Computed values

## tetragonal ordered In<sub>0.8</sub>Ga<sub>0.2</sub>N (space group I-4)
HSE06 results
atomic volume: 15 Å³/atom